DFT results

Formula	Space group	Case	Functional	Remark	Result
clean NiSi(010) (Pnma setting, b the shortest axis)	-	surface Ni atom (bonded to 4 Si, and to N of the adsorbate; 0.4 Å above the adsorbate-free surface's top heavy atom) beside reacted N2O (split into N2 (on Ni) and O (on Si)), coverage 0.89 × 10¹⁴ cm⁻²	r²SCAN on r²SCAN+rVV10 geometries	the thin slab distorts; the surface is metastable, as it has a lower form; other products may be lower	Bader charge of Ni (ground state) -0.23 e; Bader charge of Ni (with the core hole, counting its charge) 0.07 e
CoSi2	Fm-3m	Ni on Si's site	r²SCAN	-	Bader charge of Ni 0.02 e; magnetic moment of Ni 0.0 μB; relaxation volume -0.3 Å³; shortest Ni-Co distance 2.29 Å; shortest Ni-Si distance 2.66 Å
bare NiAl(110)	-	surface Ni atom (bonded to 6 Al and 4 Ni, and to C of the adsorbate; 0.1 Å below the adsorbate-free surface's top heavy atom; one of 2 alike) beside reacted GaMe3 (split into C2H6Ga (on Ni) and CH3 (on Al and Ni)), coverage 1.08 per nm²	r²SCAN on r²SCAN+rVV10 geometries	other products may be lower	Bader charge of Ni (ground state) -1.30 e; Bader charge of Ni (with the core hole, counting its charge) -0.53 e